Calculated properties

Zr5Bi3Se (space group P63/mcm) / linear response in r²SCAN / electron-phonon mass enhancement parameter λ: 0.57
Rh2IrH (space group P-3m1) / linear response in PBEsol / electron-phonon mass enhancement parameter λ: 0.42
AlB2-type ScB2 / linear response in PBEsol / electron-phonon mass enhancement parameter λ: 0.30
LaMgAg (space group P-62m) / linear response in PBEsol / electron-phonon mass enhancement parameter λ: 0.62
Cs2AgPbBr2Cl4 (space group I4/mmm) / linear response in r²SCAN / electron-phonon mass enhancement parameter λ: 0.42
Li2RhH3 (space group Immm) / linear response in PBEsol / electron-phonon mass enhancement parameter λ: 0.33
Zr3Ru (space group P4/mmm) / linear response in PBEsol / electron-phonon mass enhancement parameter λ: 0.53
Cu2ScS4 (space group P-3m1) / linear response in PBEsol / electron-phonon mass enhancement parameter λ: 0.18
SrPd2Al2 (space group I4/mmm) / linear response in PBEsol / electron-phonon mass enhancement parameter λ: 0.49
Hf2AuSb3 (space group P-4m2) / linear response in PBEsol / electron-phonon mass enhancement parameter λ: 0.52
TiNb2 (space group P-3m1) / linear response in PBEsol / electron-phonon mass enhancement parameter λ: 1.23
ThIr3P (space group I4mm) / linear response in PBEsol / electron-phonon mass enhancement parameter λ: 0.45
MgGa2 (space group Imma) / linear response in PBEsol / electron-phonon mass enhancement parameter λ: 0.99
Lu2ScIr3 (space group P-3m1) / linear response in PBEsol / electron-phonon mass enhancement parameter λ: 0.06
ScBe (space group Pm-3m) / linear response in PBEsol / electron-phonon mass enhancement parameter λ: 0.51
SrCu2Ga (space group R-3m) / linear response in PBEsol / electron-phonon mass enhancement parameter λ: 0.42
MoRh2Zn (space group P4/mmm) / linear response in r²SCAN / electron-phonon mass enhancement parameter λ: 0.51
Mg3Pd2Bi (space group P4/mmm) / linear response in PBEsol / electron-phonon mass enhancement parameter λ: 0.47
Y3Ge5 (space group P-62m) / linear response in PBEsol / electron-phonon mass enhancement parameter λ: 0.60
LiCoBeAl (space group P4mm) / linear response in PBEsol / electron-phonon mass enhancement parameter λ: 0.23
Hf4PtAg (space group P4/mmm) / linear response in PBEsol / electron-phonon mass enhancement parameter λ: 0.41
ScHf3BN3 (space group Pm-3m) / linear response in PBEsol / electron-phonon mass enhancement parameter λ: 0.25
KB6 (space group Pm-3m) / linear response in PBEsol / electron-phonon mass enhancement parameter λ: 0.30
Li5AgSi2 (space group P-4m2) / linear response in r²SCAN / electron-phonon mass enhancement parameter λ: 0.42
CaCuH (space group Cmcm) / linear response in PBEsol / electron-phonon mass enhancement parameter λ: 0.38
Y2NbRu3 (space group Cmmm) / linear response in PBEsol / electron-phonon mass enhancement parameter λ: 0.14
LaGaSb2 (space group C2221) / linear response in PBEsol / electron-phonon mass enhancement parameter λ: 0.34
ErNb4C5 (space group I4/m) / linear response in r²SCAN / electron-phonon mass enhancement parameter λ: 0.86
LiY2Ga (space group Fm-3m) / linear response in PBEsol / electron-phonon mass enhancement parameter λ: 0.14
RbIr2As2 (space group I4/mmm) / linear response in r²SCAN / electron-phonon mass enhancement parameter λ: 0.29
Ca2AgAl3 (space group R-3m) / linear response in r²SCAN / electron-phonon mass enhancement parameter λ: 0.38
MoRu2Be (space group Fm-3m) / linear response in PBEsol / electron-phonon mass enhancement parameter λ: 0.21